formula & symmetry & case & theory & result \\
\hline
In3GaP4 & R3m & +2% uniaxial strain along [0001], other dimensions held & DFT (PBE) & E_strained − E_unstrained 3.623 meV atom⁻¹; axial stress under uniaxial loading (tensile positive) 2.378 GPa \\
CuSiP2 & I-42d & -1.2% biaxial strain in the (001) plane & DFT-LDA & DOS within ~0.2 eV of E_F 0.545 states/eV per atom \\